[AK13] InScAl3N5 (R3m), +2.4% uniaxial strain along [0001]: average high-frequency dielectric constant = 5.102, long-wavelength refractive index n∞ averaged over polarisation directions = 2.259